the gas-phase dissociative ionization e⁻ + AsHF → AsF + H⁺ + 2 e⁻
functional: PBE0-D3(BJ)//ωB97X-D3(BJ)
remark: not checked against measurements
thermochemical onset at 0 K: 16.36 eV

gas-phase dissociative electron attachment e⁻ + TaCl4(StBu) → TaCl3(StBu)⁻ + Cl
functional: B2GP-PLYP-D3(BJ)//ωB97X-D3(BJ)
remark: not checked against measurements
thermochemical onset at 0 K: 2.19 eV

the gas-phase dissociative ionization e⁻ + InMe(tBu) → In(tBu) + CH3⁺ + 2 e⁻
functional: PBE0-D3(BJ)//ωB97X-D3(BJ)
remark: not checked against measurements
thermochemical onset at 0 K: 11.18 eV

gas-phase dissociative ionization e⁻ + Zn(MeCp)2 → Zn(MeCp) + MeCp⁺ + 2 e⁻
functional: ωB97M-V//ωB97X-D3(BJ)
remark: not checked against measurements; a ground state's spin is unsure
thermochemical onset at 0 K: 10.50 eV

gas-phase ion-pair formation e⁻ + RuCpCl(CO)2 → RuCp(CO)2⁺ + Cl⁻ + e⁻
functional: PBE0-D3(BJ)//ωB97X-D3(BJ)
remark: not checked against measurements
thermochemical onset at 0 K: 6.71 eV

gas-phase dissociative ionization e⁻ + dmp → (CH3)2NCH2CH2⁺ (rearranged) + CH2 + 2 e⁻, parent molecule: 3-dimethylaminopropyl radical
functional: PBE0-D3(BJ)//ωB97X-D3(BJ)
remark: not checked against measurements
thermochemical onset at 0 K: 8.89 eV

dissociative attachment process e + AlHI2 → I + AlHI⁻ in the gas phase
functional: r2SCAN-D4//ωB97X-D3(BJ)
remark: not checked against measurements
thermochemical onset at 0 K: 1.73 eV

the gas-phase ion-pair formation e⁻ + SnMeBr2 → SnMeBr⁺ + Br⁻ + e⁻
functional: B2GP-PLYP-D3(BJ)//ωB97X-D3(BJ)
remark: not checked against measurements
thermochemical onset at 0 K: 7.14 eV

gas-phase dissociative electron attachment e⁻ + GaEt3 → GaEt2 + C2H5⁻
functional: ωB97M-V//ωB97X-D3(BJ)
remark: not checked against measurements
thermochemical onset at 0 K: 3.24 eV

dissociative attachment process e + RuBr2(CO)2 → Br + RuBr(CO)2⁻ in the gas phase
functional: B2GP-PLYP-D3(BJ)//ωB97X-D3(BJ)
remark: not checked against measurements
thermochemical onset at 0 K: -0.66 eV

gas-phase DI channel e⁻ + RhF2Cl → 2e⁻ + RhF2⁺ + Cl
functional: B2GP-PLYP-D3(BJ)//ωB97X-D3(BJ)
remark: not checked against measurements
thermochemical onset at 0 K: 12.74 eV

gas-phase dissociative ionization e⁻ + GeMe(OMe) → Ge(OMe) + CH3⁺ + 2 e⁻
functional: ωB97M-V//ωB97X-D3(BJ)
remark: not checked against measurements
thermochemical onset at 0 K: 12.54 eV